First-principles data

crystal & symmetry & case & functional & remark & result \\
\hline
reaction Si3H8* → SiH3SiH2* + SiH3* on Si-terminated MnP-type RhSi(011) (axes b < a < c) precovered with 4.4 PF3 per nm² & - & slab cell with a surface area of 1.58 nm² & r2SCAN+rVV10//rev-vdW-DF2 & the same calculation in rev-vdW-DF2 missed its lab check on clean surfaces' barriers; an adsorbed state may be short-lived; only an estimate, as no saddle converged & Ea of the reverse step, with the products adsorbed apart as the reference 1.53 eV \\
cubic Y2O3 & Ia-3 & Al on Y's site next to Zr on Y's site, in its lowest form at each charge & DD-r2SCAN & not checked against measurements & defect relaxation volume for q = 0 -13.8 Å^3 \\
SiH2Cl2* → SiHCl2* + H* on Br-precovered, Si-terminated NbSi2(10-12) (6.5 Br/nm²) & - & slab cell with a surface area of 1.53 nm² & harmonic transition-state theory on r2SCAN+rVV10//rev-vdW-DF2 & the same calculation in rev-vdW-DF2 missed its lab check on clean surfaces' barriers; the surface itself rearranges; the layer rearranges into a higher form than its reference, and a lower one may exist & log10(k_rev/s⁻¹) at 300 °C, per site at unit coverages 5.5; log10 of the reactive sticking coefficient at 300 °C, neglecting site blocking by the layer -12.5 \\
reaction Ir(EtCp)(cod)(g) + 13/12 HCHO(g) → Ir(s) + 13/6 cyclo[C(CHCH3)CHCHCHCH](g) + 11/12 CH4(g) + 13/12 H2O(g) & - & cod: 1,5-cyclooctadiene & ωB97M-V with measured sublimation enthalpies & this method missed its lab check & enthalpy change of the reaction at 298 K 0.38 eV \\
the aqueous cleavage of the Si-N bond of Si(NH2)2(OH)-NHSiH3 (a cluster model of silicon nitride) by HF & - & 1 further explicit water, etchant at 1 mol/L, associative path & ωB97M-V/SMD//B3LYP-D4 & this method missed its lab check & Gibbs free energy of the product complex relative to the separated reactants at 25 °C -78.2 kJ mol⁻¹ \\
GaN(0001) carrying 0.75 F per outermost Ga atom, with 3.8 N/nm² each replaced by 3 F & - & removal of one surface atom as GaF3(g), 1.05 nm² slab cell & HSE06//r2SCAN+rVV10 & not checked against measurements; a rebuilt layer, which a real surface needn't reach; an upper bound; the polar slab has an unscreened field & removal energy at the easiest site found, with any ligands taken from the surface 2.20 eV \\
HfO2 & Pca21 & F on O's site next to F on O's site, charge +1, spin 1/2, on the O site with 3 Hf at a mean 2.10 Å and the O site with 3 Hf at a mean 2.10 Å, about C1 symmetry, nucleus: F with 3 Hf at 2.14 to 2.31 Å, part of the defect, 2.31 Å from the atom with the most spin & PBEsol on HSE06 geometries & this charge is never the stable one; the electron may be partly the host's own & spin density integrated over the atom's Voronoi cell 0.064 electrons \\
amorphous In-Ga-Zn-O (In:Ga:Zn = 1:4:1) & - & Ga atom (bonded to 5 O at 1.83 to 2.17 Å) (the higher in coupling of 2 such), no defects, quench #7 & r2SCAN with semicore states & such values missed their lab check; a learned potential made the glass & ⁷¹Ga NMR quadrupolar coupling parameter C_Q 22.8 MHz \\